Calculated properties

Task: estimate the DFT (PBEsol) result for Ga2AlInO6 in R3 (remark: doubtful: it includes the strain energy of another functional's geometry).
Answer: energy of mixing ΔE_mix (reference states: GaAlO3 and GaInO3, both in space group R-3) 23.43 meV per atom

Q: What does PET-OMat-S (machine-learned potential) give for PtNiGeSi in P2_1?
A: The lowest zone-centre optic mode frequency (negative when imaginary) is 56.40 cm⁻¹.

Task: estimate the DFT (PBEsol) result for a (111) surface slab of LiAu3 (~9 Å thick, outermost Au replaced by Pd).
Answer: workfunction 4.67 eV

Q: What does DFT (r2SCAN) give for a 2D slab of Sn2S3Se in P2_1/m (2L)?
A: The calculated VBM–CBM gap is 1.31 eV.

Task: estimate the DFT (LDA) result for NaNbSeS in P-6m2.
Answer: elastic stiffness constant C33 138.2 GPa, elastic stiffness constant C44 44.33 GPa, Poisson's ratio (Voigt–Reuss–Hill average) 0.239, longitudinal acoustic velocity (polycrystalline average) 5.375 km/s, shear sound speed (polycrystalline) 3.146 km/s and Debye temperature derived from elastic moduli 395.9 K

Q: What does PET-OMAD-S (machine-learned potential) give for the (001) surface of MgGeO3 (magnesium metagermanate) in C2/m (17.2 Å slab)?
A: The surface energy γ is 1.39 J/m^2.

Q: What does r²SCAN+rVV10 give for Cu4SnP10 in R3m?
A: The calculated maximum bandgap in the neighbourhood of the Fermi energy is 0.568 eV and the calculated energy of the lowest unoccupied state relative to the highest occupied state is 0.568 eV.

Q: What does DFT (PBE) give for the (111) surface of PdPt3 in Pm-3m (6.9 Å slab)?
A: The workfunction is 5.59 eV.

Task: estimate the DFT (PBE) result for Pt2AgCu4Al3 in Cm.
Answer: V/N 15.1 A^3/atom

Task: estimate the DFT (PBEsol) result for the (100) surface of HfTa4C5 (tetratantalum hafnium pentacarbide) in C2/m (13.7 Å slab).
Answer: near-Fermi-level density of states (DOS, window half-width ≈ 0.2 eV) 0.340 states/eV per atom

Q: What does DFT (PBEsol) give for Heusler ZrCu2Al in Fm-3m?
A: The V/N is 14.7 A^3/atom.

Q: What does DFT (PBE) give for oxygen incorporated on the carbon sublattice in Ti2C (dititanium carbide) in C2/m (sublattice concentration 1/12)?
A: The substitution energy is -3.18 eV.

Q: What does PET-OMat-S (machine-learned potential) give for AuAg in R-3m?
A: The V/N is 17.8 A^3/atom.

Task: estimate the DFT (r2SCAN) result for SnHf2GeO8 in P2.
Answer: mass density 8.312 g/cm³, ⟨d_NN⟩ 1.951 Å, lattice parameter a 4.773 Å, unit cell dimension b 5.562 Å, lattice constant c 5.091 Å and β (conventional cell) 91.53 deg

Task: estimate the RPBE+D3 result for a 2D slab of tetragonal barium tetrafluorostannate (1-layer).
Answer: IP 5.47 eV

Q: What does DFT (r2SCAN) give for SnGe2N4 in P2_1/m (remark: doubtful)?
A: The m_h* (harmonic average over directions) is 5.804 m_0.

Task: estimate the DFT (PBE) result for RuPdSi4 in R-3m (remark: doubtful).
Answer: near-Fermi-level density of states (DOS, window half-width ≈ 0.4 eV) 0.363 states/eV per atom

Task: estimate the rVV10 result for a sheet of WMoO6 in Pm (2 layers).
Answer: electron effective mass m* 0.56 m_0

Q: What does DFT (PBE) give for a (111) surface slab of Ir2P (diiridium phosphide) (~10 Å thick, outermost Ir replaced by Ru)?
A: The near-Fermi-level density of states (DOS, window half-width ≈ 0.2 eV) is 0.817 states/eV per atom.

Task: estimate the HSEsol result for ZrSiO4 (zirconium silicate) in C2.
Answer: calculated VBM–CBM gap 6.46 eV
In experiments on ZrSiO4 (body-centred tetragonal, I41/amd), the band gap is 6.5 eV (approximate experimental value).

Task: estimate the DFT (PBE) result for the (100) surface of t-hafnia (3.6 Å slab).
Answer: IP 6.19 eV

Q: What does DFT (r2SCAN) give for SnSiO4 in P-42_1m?
A: The calculated lowest direct bandgap is 2.397 eV.

Task: estimate the optB88-vdW result for ZrTiNb in P-6m2.
Answer: calculated VBM–CBM gap 0.00 eV

Q: What does PW91 give for CrSi2-type tantalum digermanide?
A: The near-Fermi-level density of states (DOS, window half-width ≈ 0.4 eV) is 0.327 states/eV per atom.